First-principles data

YbZnPb (P63mc), (10-10) surface, 16.3 Å film / GAM / D(E) averaged from about 0.2 eV below to about 0.2 eV above EF 0.469 states/eV per atom